Computed values

rev-vdW-DF2 predicts that the reaction Ir(CH2CCH2)(CO)3* → Ir(CO)3* + CH2CCH2* on Ir(111) precovered with 6.2 CH3C per nm² (1.61 nm² cell) (remark: this method missed its lab check on clean surfaces' barriers; the clean surface's cell may differ in width) has a TS energy shift, covered minus clean surface, gas-referenced of 1.47 eV.